First-principles data

Cu3Ni3Sn2 (space group Fmmm) ((100)-plane biaxial strain: +3%) was studied in r²SCAN, where its longest distance from Cu to its first shell of neighbours equals 2.768 Å and its strain normal to the (100) plane equals -4.413 %.